DFT results

1. 180° polarization domain wall on (10-10) in wurtzite-structure CdSe, zigzag IDB*: r2SCAN meta-GGA (remark: not checked against measurements) domain wall energy per unit area 93.4 mJ/m², domain-wall motion barrier per unit wall area 170.3 mJ/m², polarization jump across the domain wall 96.8 μC/cm2
2. 180° polarization domain wall on (10-10) in wurtzite-structure Al0.167Ga0.833N, IDB* zigzag inversion boundary, a single random decoration of 216 lattice sites: HSE06 on r²SCAN+rVV10 geometries (remark: not checked against measurements) domain wall energy per unit area 315 mJ/m², average activation energy per unit wall area for moving a flat domain wall by one step 560 mJ/m²
3. 180° polarization domain wall on (10-10) in wurtzite-structure GaP, zigzag IDB*: r2SCAN meta-GGA (remark: not checked against measurements) domain wall energy per unit area 247.7 mJ/m², domain-wall motion barrier per unit wall area 526.1 mJ/m², polarization jump across the domain wall 188.0 μC/cm2
4. (010)-oriented 180° domain boundary in polar orthorhombic Hf0.500Zr0.500O2, space group Pca2_1, tetragonal pattern flipped at the wall, polar layers unshifted, local structure as in the Pbca phase, one random solid-solution snapshot, N = 168 sites: r²SCAN on r²SCAN+rVV10 geometries (remark: not checked against measurements) domain wall energy per unit area -18 mJ/m², mean barrier for the wall to move one step, held flat (with oxygen crossing the cation plane) 243 mJ/m²
5. the 180° domain wall on (010) in polar orthorhombic (Pca21) ZrO2, with the tetragonal pattern kept and the polar layers in register, strained across the polar axis by 0% along a and +3% along b: HSE06 on r²SCAN+rVV10 geometries (remark: not checked against measurements) domain wall energy per unit area 240.4 mJ/m², rigid-wall hopping barrier for one step, O staying in its cation tetrahedron 5.2 mJ/m²
6. 180° polarization domain wall on (10-10) in wurtzite-structure CuBr, zigzag IDB*, -3% biaxial strain in the c-plane: r2SCAN meta-GGA (remark: not checked against measurements; a lower form on the path isn't counted) domain wall energy per unit area -47.1 mJ/m², domain-wall motion barrier per unit wall area 87.0 mJ/m²
7. 180° polarization domain wall on (11-20) in wurtzite-structure Al0.833Lu0.167N, armchair inversion domain boundary, single random configuration of 240 sites: r²SCAN+rVV10 (remark: not checked against measurements) domain wall energy per unit area 267 mJ/m²
8. the 180° domain wall on (010) in polar orthorhombic (Pca21) Hf0.5Zr0.5O2, with the tetragonal pattern kept and the polar layers in register, cations ordered in planes that alternate along c, at -1% biaxial strain across the polar axis: HSE06 on r²SCAN+rVV10 geometries (remark: not checked against measurements) domain wall energy per unit area 364.4 mJ/m², rigid-wall hopping barrier for one step, O staying in its cation tetrahedron 26.9 mJ/m²
9. (100)-oriented 180° domain boundary in polar orthorhombic HfO2, space group Pca2_1, under a biaxial strain of -1% in the two directions perpendicular to the polar axis, with the tetragonal pattern kept and the polar layers in register: r²SCAN+rVV10 (remark: not checked against measurements) domain wall energy per unit area 300.6 mJ/m², rigid-wall hopping barrier for one step, O staying in its cation tetrahedron 99.7 mJ/m², polarization change across the domain wall, O staying in its cation tetrahedron 114.3 μC/cm2, expansion normal to the domain wall 1 pm
10. 180° polarization domain wall on (21-30) in wurtzite-structure ZnO, kinked IDB*, kink spacing 2½ cells, migrating by kink motion, +4% biaxial strain perpendicular to the polar axis: r²SCAN+rVV10 (remark: not checked against measurements) domain wall energy per unit area 146.4 mJ/m², domain-wall motion barrier per unit wall area 42.5 mJ/m², depinning field for rigid motion of the whole domain wall at 0 K 8.9 MV/cm, polarization jump across the domain wall 133.6 μC/cm2
11. the 180° domain wall on (10-10) in R3c LiTaO3, the X wall, at +2% biaxial strain across the polar axis: r2SCAN meta-GGA (remark: not checked against measurements) domain wall energy per unit area 80.9 mJ/m², domain-wall motion barrier per unit wall area 8.9 mJ/m², polarization jump across the domain wall 114.5 μC/cm2
12. 180° polarization domain wall on (31-40) in wurtzite-structure AlN, kinked IDB*, kink spacing 3½ cells, migrating by kink motion: HSE06 on r²SCAN+rVV10 geometries (remark: not checked against measurements) domain wall energy per unit area 276.2 mJ/m², domain-wall motion barrier per unit wall area 145.5 mJ/m²